First-principles data

PtNiAl$_3$ [P3m1, trigonal], $\mathrm{Pb_{Pt}}$ defect (site 2 of 3), 1 in every 12 substituted by optB88-vdW → density of states N(E) averaged over approximately E$_F$ ± 0.4 eV 0.230 states/eV per atom
HfCuZn [P-6m2], neutral Zn-on-Cu antisite, 36-atom cell by r2SCAN → density of states N(E) averaged over approximately E$_F$ ± 0.4 eV 0.684 states/eV per atom